Crystal	Space group	System	Method	Remark	Result
AgIn5	P4/mmm	(110) surface, 4.6 Å film	DFT (LDA)	-	DOS near E$_F$ (about ±0.2 eV) 0.557 states/eV per atom
(100) tetragonal Ti$_6$MoCu surface	I4/mmm, no. 139	8.6 Å film	DFT (r2SCAN)	-	DOS near E$_F$ (about ±0.2 eV) 0.871 states/eV per atom
(110) tetragonal ordered CoGe$_{0.2}$Si$_{0.8}$ surface	P4/m, no. 83	18.1 Å film	BEEF-vdW	-	DOS near E$_F$ (about ±0.2 eV) 0.488 states/eV per atom
Ta$_5$Nb$_2$	-	(101) film, about 10 Å thick ({710} on the underlying cubic axes), with V for the outermost Ta	DFT (r2SCAN)	-	DOS near E$_F$ (about ±0.2 eV) 1.032 states/eV per atom
hexagonal Mn$_5$Si	P-62m, no. 189	-	DFT (r2SCAN)	-	DOS near E$_F$ (about ±0.2 eV) 0.720 states/eV per atom; G$_{Hill}$ 93.48 GPa; Hill Young's modulus E$_H$ 253.6 GPa; single-crystal elastic constant C11 442.4 GPa; single-crystal elastic constant C12 289.4 GPa; single-crystal elastic constant C13 162.2 GPa
Y$_2$Sb	-	(001) film, about 8 Å thick, with Sc for the outermost Y	PBEsol+SOC	-	DOS near E$_F$ (about ±0.2 eV) 1.017 states/eV per atom
Fe2RhAu	I4/mmm	(100) surface, 7.6 Å film	MS-B86bl	-	DOS near E$_F$ (about ±0.2 eV) 0.811 states/eV per atom; spin polarization ratio near the Fermi energy -64.89 %; largest atomic spin magnetic moment 3.207 Bohr magnetons
(11-20) trigonal Au$_3$In$_4$Bi$_3$ surface	P3m1, no. 156	6.7 Å film	r²SCAN+SOC	doubtful	DOS near E$_F$ (about ±0.2 eV) 0.302 states/eV per atom
(10-10) trigonal CoAl$_5$ surface	P-3m1, no. 164	9.7 Å film	DFT (LDA)	-	DOS near E$_F$ (about ±0.2 eV) 0.604 states/eV per atom; largest atomic spin magnetic moment 0.000 Bohr magnetons
In3Se2S2	C2/m	-	TASK	-	DOS near E$_F$ (about ±0.2 eV) 0.173 states/eV per atom
(101) tetragonal Pt$_4$AgCu$_5$ surface	P4/mmm, no. 123	8.1 Å film	DFT (LDA)	-	DOS near E$_F$ (about ±0.2 eV) 0.807 states/eV per atom
orthorhombic Sc$_2$Pd$_2$Ga	Immm, no. 71	-	r²SCAN+SOC	-	DOS near E$_F$ (about ±0.2 eV) 0.591 states/eV per atom